At the HISS level, a (110)-oriented Ca2Ge3O8 surface in No. 12 (5.1 Å thin film) shows an E_vac − E_VBM of 8.74 eV. According to PBEsol, cadmium substituting for silicon (Cd_Si) in SiO2 in No. 122 (sublattice concentration 1/16) has a net magnetic moment of the simulation cell (spin only) of 2 μ_B and a largest atomic spin magnetic moment of 0.292 μ_B. At the r2SCAN level, nitrogen substituting for oxygen (N_O) in double perovskite Ba2NiOsO6 (sublattice concentration 1/24) shows a D(E) averaged from about 0.4 eV below to about 0.4 eV above E_F of 0.287 states/eV per atom, a spin polarization near the Fermi level of 98.51 %, a net magnetic moment of the simulation cell (spin only) of 15 μ_B and a largest atomic spin magnetic moment of 1.736 μ_B. According to PBEsol, a (110)-oriented Sc3NiZn2 surface in No. 123 (6.8 Å thin film) has an electron work function of 3.78 eV. According to HISS, the (110) surface of Ru4PdSi5 in P4/mmm (8.3 Å film) has a computed energy gap of 0.00 eV. At the HSE06 level, a (100)-oriented Mn2Fe5Al surface in No. 139 (9.7 Å thin film) shows a largest atomic spin magnetic moment of 3.724 μ_B. According to HSE06, a (101)-oriented MgHf4Zr5 surface in No. 123 (9.3 Å thin film) has a D(E) averaged from about 0.2 eV below to about 0.2 eV above E_F of 0.912 states/eV per atom. At the HSE06 level, a neutral scandium vacancy defect (Vac_Sc) (14-fold site) in Sc3Pd4Ag in No. 166 (supercell size: 32 atoms) shows a D(E) averaged from about 0.4 eV below to about 0.4 eV above E_F of 0.448 states/eV per atom. According to optPBE-vdW, a (101)-oriented AgCu surface in No. 129 (8.3 Å thin film) (remark: doubtful: it includes the strain energy of another functional's geometry) has a specific surface energy of 1.17 J m⁻². According to HSE06, Y2Ni2O7 in No. 227 has a computed widest DOS gap near the Fermi level E_F of 1.697 eV and a computed HOMO-LUMO gap of 1.697 eV. According to LDA+SOC, the (10-10) surface of PdAuSb2 in P-3m1 (11.1 Å film) (remark: doubtful) has a D(E) averaged from about 0.2 eV below to about 0.2 eV above E_F of 0.486 states/eV per atom. According to PBEsol, a neutral titanium vacancy defect (Vac_Ti) (site 2 of 2) in Ti4InN2S in No. 187 (supercell size: 32 atoms) has a D(E) averaged from about 0.4 eV below to about 0.4 eV above E_F of 0.465 states/eV per atom. According to HSE06, MgYAuCu in No. 216 has a computed energy gap of 0.00 eV. At the PBEsol level, Cd3Zn4SSe6 in No. 8 shows a formation energy of -0.63 eV/atom. According to LDA, a neutral aluminum vacancy defect (Vac_Al) (next to 6 Al, 2 La and 4 Sc) in LaSc3Al8 in No. 156 (36-site supercell, all Δμ = 0 relative to the elemental phases) (remark: doubtful: it includes the strain energy of another functional's geometry) has a formation enthalpy of 1.99 eV. At the r²SCAN+rVV10 level, sulfur substituting for selenium (S_Se) (6-fold site) in CsCuZrSe3 in No. 63 (sublattice concentration 1/18) (remark: doubtful: it includes the strain energy of another functional's geometry) shows a substitutional energy of -0.41 eV. According to SevenNet-l3i5 (machine-learned potential), a (010)-oriented Sc3Hf2NbN6 surface in No. 12 (4.7 Å thin film) has a specific surface energy of 2.65 J m⁻². According to LDA, Br substituting for S (site 2 of 8) in MoVSn2S8 in P3m1 (1 in 32) has a D(E) averaged from about 0.4 eV below to about 0.4 eV above E_F of 0.315 states/eV per atom, a net magnetic moment of the simulation cell (spin only) of 2.4 μ_B and a largest atomic spin magnetic moment of 0.609 μ_B. According to HSE06, Eu2Zn4SiGe3 in No. 38 (remark: doubtful: it includes the strain energy of another functional's geometry) has a EuZn2Si2–EuZn2Ge2 mixing energy (I4/mmm endmembers as reference) of -0.512 meV/atom. At the optB88-vdW level, a (10-10)-oriented TaWN surface in No. 157 (13.5 Å thin film) shows a D(E) averaged from about 0.2 eV below to about 0.2 eV above E_F of 0.573 states/eV per atom. At the r2SCAN level, a (11-20)-oriented IrO3 surface in No. 167 (7.2 Å thin film) shows a specific surface energy of 0.99 J m⁻². According to HSE06, a (110)-oriented triclinic CuWO4 surface (3.4 Å thin film) (remark: not the ground state) has a largest atomic spin magnetic moment of 0.749 μ_B. According to r2SCAN, a (100)-oriented SrRhZn surface in No. 129 (4.5 Å thin film) has a specific surface energy of 0.90 J m⁻². At the SG4 level, tungsten substituting for scandium (W_Sc) in ScHCl in No. 166 (sublattice concentration 1/8) (remark: doubtful: it includes the strain energy of another functional's geometry) shows a substitutional energy of 5.18 eV.